Computed values

We ran HSE on the monoclinic LiPoO2Br (001) surface (P21/m, no. 11) (film thickness 14.4 Å) and found that its surface energy γ is 0.78 J/m2.
We ran GGA-PBEsol on a neutral missing Si atom in tetragonal Ni9SiSb2 (P4/mmm, no. 123) (48-atom host supercell) and found that its N(E) within ~0.4 eV of EF is 0.731 states/eV per atom.
When a neutral missing C atom in orthorhombic Sc4CSe3 (Cmmm, no. 65) (32-atom host supercell, chemical potentials taken from the elemental phases) is calculated with GGA-PBEsol, the formation energy is 1.72 eV.
When a neutral missing Zn atom in tetragonal La2CdZnAs2O2 (P-4m2, no. 115) (32-atom host supercell) is calculated with HSE, the calculated widest DOS gap near the Fermi level EF is 1.759 eV and the calculated energy of the lowest unoccupied state relative to the highest occupied state is 0.000 eV.
When monoclinic BaSr3Pd4Te4 (C2, no. 5) is calculated with MGGAC (remark: doubtful), the average electron effective mass is 0.88 m₀.
When Pb substituting for Al in LuAlO3 (Imma) (1 in 8) is calculated with BEEF-vdW, the calculated widest DOS gap near the Fermi level EF is 1.944 eV and the calculated energy of the lowest unoccupied state relative to the highest occupied state is 0.102 eV.
When orthorhombic ZrCo5NiSi6 (Cmm2, no. 35) is calculated with GGA-PBEsol, the magnetic moment per atom is 0.01 Bohr magnetons per atom.
We ran mBEEF on the orthorhombic Y2Al (001) surface (Pnma, no. 62) (film thickness 14.1 Å) (remark: doubtful: it includes the strain energy of another functional's geometry) and found that its surface energy γ is 1.23 J/m2.
We ran GGA-PBEsol on P substituting for S (site 3 of 5) in Mg4Zn4S5Te3 (P3m1) (1 in 15) (remark: doubtful) and found that its total magnetic moment per cell is 0.244 μ_B and its highest spin moment of any atom is 0.037 μ_B.
We ran DFT-LDA on BaGa2Al4 (Cmmm) (remark: doubtful) and found that its N(E) within ~0.2 eV of EF is 0.340 states/eV per atom.
We ran optB88-vdW on orthorhombic SrIr (Pnma, no. 62) and found that its calculated band gap Eg is 0.00 eV.
We ran MACE-MPA-0 (machine-learned potential) on trigonal Co3AuSn2 (P-3m1, no. 164) and found that its modulus of rigidity (Hill average) is 45.42 GPa, its VRH-averaged elastic modulus E is 123.6 GPa, its elastic tensor component C11 is 237.6 GPa, its elastic tensor component C12 is 126.2 GPa, its elastic tensor component C13 is 93.77 GPa and its elastic tensor component C33 is 235.6 GPa.